First-principles data

Within r2SCAN+rVV10, the (110) face of CdSbO2Cl [P2_1/m, no. 11] (9.9 Å thin film) is found to have a theoretical band gap of 2.98 eV.
The (100) face of CuK2O2 [I4/mmm, no. 139] (7.7 Å thin film) was studied in r2SCAN, where its theoretical band gap equals 0.00 eV.
Within HSE06, a (100) film of Rb2MgHF3 (about 10 Å thick ({100} on the underlying tetragonal axes), with K for the outermost Rb) is found to have a theoretical band gap of 4.93 eV.
SnAg2Y2 [P4/mbm, no. 127] was studied in HSE06, where its theoretical band gap equals 0.00 eV.